{"formula": "ZnNi2Br6", "sg": "P-31m, no. 162", "xc": "HSE", "net magnetic moment μ [μ_B/atom]": 0.44}
{"formula": "Tl4RuO4", "sg": "C2/m, no. 12", "xc": "HSE", "net magnetic moment μ [μ_B/atom]": 0.22}
{"formula": "Nb2VSe4Te2", "sg": "P3m1, no. 156", "xc": "LDA", "net magnetic moment μ [μ_B/atom]": 0.09}
{"formula": "W3VSe8", "sg": "P-6m2", "case": "+1.6% biaxial strain in the (10-10) plane", "xc": "r2SCAN+D3(BJ)", "net magnetic moment μ [μ_B/atom]": 0.08}
{"formula": "alpha-O", "sg": "C2/m", "case": "-4.5% biaxial strain in the (100) plane, other dimensions held", "xc": "LDA", "net magnetic moment μ [μ_B/atom]": 1.00}
{"formula": "FePt2Zn", "sg": "P4/mmm", "case": "+1.2% biaxial strain in the (001) plane", "xc": "GGA-PBEsol", "net magnetic moment μ [μ_B/atom]": 0.87}
{"formula": "Cr2TaZrC4", "sg": "P2/m", "case": "on the lattice of Cr2TaNbC4", "xc": "GGA-PBEsol", "net magnetic moment μ [μ_B/atom]": 0.30}
{"formula": "VMo2TaSe8", "sg": "P3m1, no. 156", "case": "+0.75% uniaxial strain along [11-20]", "xc": "r2SCAN+rVV10", "net magnetic moment μ [μ_B/atom]": 0.14}